- Sr2IrSiC6 (P-6m2), wavelength: 633, thickness: 10: PBEsol least plasma energy over polarisations 1.04 eV, ratio of the second-greatest to the greatest of the three principal plasma energies 1, reflectance at 633 nm 64 %, plasmonic quality −ε1/ε2 at 633 nm 1.15, lightness L* 73, redness a* 13
- CaYSe2 (R-3m): r2SCAN least plasma energy over polarisations 3.59 eV, share of sunlight that a flat surface absorbs 53 %, plasmonic quality −ε1/ε2 at 633 nm 0.04, reflectance at 633 nm 22 %, share of daylight that a film 10 nm thick passes 88 %
- BaMg2SnBi (P4/nmm), wavelength: 633, thickness: 10: r2SCAN+rVV10 least plasma energy over polarisations 0.45 eV, ratio of the second-greatest to the greatest of the three principal plasma energies 1, reflectance at 633 nm 47 %, plasmonic quality −ε1/ε2 at 633 nm 0.00, lightness L* 76, redness a* -2
- Li2Mg2In (R-3m), wavelength: 300, thickness: 10: PBEsol least plasma energy over polarisations 4.65 eV, ratio of the second-greatest to the greatest of the three principal plasma energies 1, reflectance at 300 nm 79 %, plasmonic quality −ε1/ε2 at 300 nm 2.71, lightness L* 89, redness a* -3
- MgCuGa (P63/mmc), wavelength: 250, thickness: 10: PBEsol least plasma energy over polarisations 7.34 eV, ratio of the second-greatest to the greatest of the three principal plasma energies 0.87, reflectance at 250 nm 66 %, plasmonic quality −ε1/ε2 at 250 nm 1.41, lightness L* 86, redness a* -3
- TlIBr (I4/mmm): r2SCAN+rVV10 least plasma energy over polarisations 0.14 eV, share of sunlight that a flat surface absorbs 46 %, plasmonic quality −ε1/ε2 at 633 nm 1.61, reflectance at 633 nm 63 %, contrast of the reflectance between polarisations at 633 nm 72 points
- KScBrCl2 (Cmcm): r2SCAN+rVV10 least plasma energy over polarisations 0.69 eV, share of sunlight that a flat surface absorbs 78 %, plasmonic quality −ε1/ε2 at 633 nm 0.00, reflectance at 633 nm 13 %
- PbMgTa2O6 (R3), wavelength: 633, thickness: 200: PBEsol least plasma energy over polarisations 1.43 eV, ratio of the second-greatest to the greatest of the three principal plasma energies 0.64, width of the clear window above the lowest plasmon 0.00 eV, reflectance at 633 nm 42 %, plasmonic quality −ε1/ε2 at 633 nm 0.36, lightness L* 60